{"compound": "Zr2NiAu3Al2 intermetallic", "space_group": "P3m1", "method": "r²SCAN", "cell parameter a [Å]": 4.354, "length of lattice vector c [Å]": 8.513}
{"compound": "chalcopyrite As2MgSi", "system": "Nb substitutional on Mg, 1-in-16 replacement", "method": "GGA-PBEsol", "net spin magnetisation per cell [μ_B]": 3, "highest spin magnetic moment among all atomic sites [μ_B]": 1.414}
{"compound": "Ru3GaAl2 intermetallic", "space_group": "Cmmm", "method": "OFR2", "mean density of states in a window of roughly ±0.2 eV centred on EF [states/eV per atom]": 0.812}
{"compound": "Mg2ScSn3 intermetallic", "system": "(100)-oriented slab, approximately 9 Å in thickness, {110}-oriented in the parent tetragonal frame, zinc in place of the outermost magnesium", "method": "GGA-PBEsol", "average nearest-neighbor distance [Å]": 2.985, "vertical distance between the top and bottom atoms [Å]": 6.984, "distance from a substituted site to the nearest host atom in the film [Å]": 2.899}
{"compound": "LaScFe2O6", "space_group": "R3", "system": "neutral La vacancy, 40-atom cell, from the pure elements", "method": "r2SCAN+rVV10", "E_form [eV]": 9.8}
{"compound": "Pt2B (platinum boride)", "space_group": "P63/mmc", "system": "In substitutional on Pt, 1-in-16 replacement", "method": "GGA-PBEsol", "substitutional energy [eV]": -0.1}
{"compound": "Sr2CaLaTe4", "space_group": "P2/m", "method": "PBEsol+D3(BJ)", "mean density of states in a window of roughly ±0.4 eV centred on EF [states/eV per atom]": 0.365}
{"compound": "Fr3IrF6", "space_group": "Fm-3m", "system": "neutral Ir interstitial, 30-atom cell", "method": "RS-DDH", "remark": "doubtful: differences from other cells or methods may come from unequal k-meshes, smearings or other settings", "highest spin magnetic moment among all atomic sites [μ_B]": 0.705}